Crystal & Space group & System & Method & E(ε) − E(0) [meV/atom] & Uniaxial stress (tension positive) [GPa] \\
\hline
CoAuCu2Sn4 & P3m1 & -2% uniaxial strain along [11-20] & PET-OMat-S (machine-learned potential) & 1.235 & -0.992 \\
AgLiCl$_{2}$ & R-3m & +0.5% uniaxial strain along [0001] & PBE+D3 & 0.060 & 0.206 \\